Computed values

Formula; Symmetry; System; Method; Remark; Result
Y4NbN5; I4; (110) facet, 5.3 Å thick film; DFT (PBEsol); -; work function Φ 2.48 eV
Ca3PdGe3; Cmcm; -; PBEsol+DMFT; -; "largest long-lived d-shell local moment in the paramagnetic state 0.025 μB; largest instantaneous d-electron local moment 0.656 μB"
Mg3GeSi4N8; C2; neutral N vacancy (site 3 of 4), 32-atom cell, from the pure elements; HSE06 hybrid DFT; doubtful: it includes the strain energy of another functional's geometry; formation energy 4.11 eV
BaIrPdIn2; Cmme; Pb substituting for In (5-fold site), 1 in 12; DFT (PBEsol); -; substitutional energy 0.27 eV